Computed values

At the PBE+D3(BJ) level, TiS₂ (space group P3̄m1) shows a ρ of 3.460 g/cm^3, a mean NN distance of 2.408 Å, an a of 3.356 Å, a length of lattice vector c of 5.508 Å and a mean bond length between the S site and its 3 nearest neighbours of 2.408 Å. Measurements on it find a density of 3.22 g/cm³ (hexagonal) and a = 3.4, c = 5.69 Å (CdI2 type). According to GGA-PBEsol, PtMn (space group P4/mmm) (at 10 GPa, started as P4/mmm) has a ρ of 14.93 g/cm^3, a mean NN distance of 2.628 Å and a shortest Pt nearest-neighbor distance of 2.628 Å.